First-principles data

Ca2BiScO6 (P21/c) was studied in HSE06, where its energy of formation equals -2.49 eV per atom.
CsCd4P3 (P4/mmm) (temperature: 900, bands: hse06, doping: 19) was studied in r²SCAN's bands fitted to HSE06's (with spin-orbit coupling), where its band gap of the bands used, in HSE06 with spin-orbit coupling, negative for an overlap equals 1.20 eV.
MgAl2Si2 (P-3m1) was studied in optB86b-vdW, where its volume equals 19.1 Å³ per atom.
A (110) slab of YNi4Ge2 (P4_2/mnm) (spin polarization neglected) was studied in r2SCAN, where its surface energy equals 1.77 J/m².
Sc3Rh2Ga9 (Immm) was studied in r2SCAN, where its width of the hyperbolic range of photon energy equals 0.00 eV, its chroma C* equals 4, its lightness L* equals 80, its redness a* equals -2, its yellowness b* equals 3.5 and its least plasma energy over polarisations equals 2.76 eV.
lead metatantalate (C2/c) was studied in HSE06, where its net moment equals 0.00 μB per atom.
ErFe2Al (P6_3/mmc) was studied in r2SCAN (remark: 4f moments left out), where its largest atomic moment equals 2.44 μB, its magnetisation equals 0.00 T, its size of the spin polarisation at Fermi level equals 0.00 % and its lead of parallel spins over the best other order equals -22 meV per magnetic atom.
Within r2SCAN, KGaTe2 (I-42d) is found to have a volume of 36.4 Å³ per atom.
YMoB4 (Pbam) was studied in r²SCAN+rVV10, averaged at 300 K, where its mean hole mass equals 0.47 mₑ.
Within r2SCAN, a (023) slab of Hf2ZrGaC (Cmcm) is found to have a surface energy of 2.15 J/m².
Within r2SCAN, a (211) slab of Ba2BiO4 (I4/mmm) is found to have a work function of 3.24 eV.
Sc3SnN2 (P6_3/mmc) was studied in r2SCAN, where its density equals 5.20 g/cm³, its energy above competing phases equals 6 meV/atom, its cohesive energy equals 5.83 eV/atom and its states at Fermi level equals 0.21 per eV per atom.